crystal  space group  case  method  remark  result
IrSi(011) slab with one Br atom substituted at the Ir site 0.6 Å below its Si-terminated surface  -  off-site relaxation of Br, indices for a cell with b < a < c  rev-vdW-DF2  this method missed its lab check on pure metals; metastable, as the impurity lies lower away from the site; reference state: a whole plane shifted sideways, so it may depend on the slab's size; reference state: metastable, as a structure with a displaced host atom lies lower  segregation energy E_seg with respect to the same type of site at a depth of 3.5 Å (negative if this site is favoured) -3.86 eV
ZnGaInO4  P2/m  (Al_Ga–Zn_Ga) defect complex, Ga and Zn ordered in rows, charge 0, spin 1/2, about Cs symmetry, nucleus: Al with 5 O at 1.81 to 1.93 Å, part of the defect, 1.84 Å from the atom with the most spin  HSE06  -  aluminum-27 nuclear quadrupole coupling eQV_zz/h 5.27 MHz; asymmetry parameter η 0.45; net unpaired spin inside the atomic Voronoi polyhedron -0.011 electrons; Ns↑ − Ns↓ in the atom's PAW sphere -0.003 electrons; site-projected net spin of p character (PAW sphere) -0.006 electrons; atomic d spin population ρd (PAW sphere) -0.003 electrons